{"formula": "Pt2CuGa", "sg": "I4/mmm", "case": "(100) surface, 4.0 Å film", "xc": "r²SCAN", "mean distance to the nearest neighbour [Å]": 2.555, "distance between the film's outermost nuclei [Å]": 2.254, "shortest distance between two atoms [Å]": 2.544}
{"formula": "AlMoTaTi", "sg": "P4mm", "case": "(110) slab, film 11.5 angstroms in thickness", "xc": "r²SCAN", "mean distance to the nearest neighbour [Å]": 2.699, "distance between the film's outermost nuclei [Å]": 9.683, "shortest distance between two atoms [Å]": 2.627}